Calculated properties

Compound, System, Functional, Remark, Result
gaseous Si(OEt)4, name: tetraethoxysilane (TEOS), ωB97M-V//ωB97X-D3(BJ), -, O 2p character of the vertically ionized orbital 74 %; C 2p character of the vertically ionized orbital 17 %; H 1s character of the vertically ionized orbital 7 %; √⟨r²⟩ of the orbital emptied upon vertical ionization 2.0 Å
amorphous In-Ga oxide (In:Ga = 3:1), "Ga atom (bonded to 5 O; 3.79 Å from the defect) at an O vacancy (charge +2; the missing O was bonded to 2 In and 1 Ga; nearest metals In at 2.1 Å, Ga at 2.4 Å, In at 2.8 Å, In at 3.1 Å and In at 3.5 Å)", DFT (r2SCAN), such values missed their lab check; a learned potential made the glass; includes a lasting rearrangement of the glass, quadrupole interaction constant C_Q of the ⁷¹Ga nucleus 13.3 MHz; electric field gradient asymmetry parameter 0.10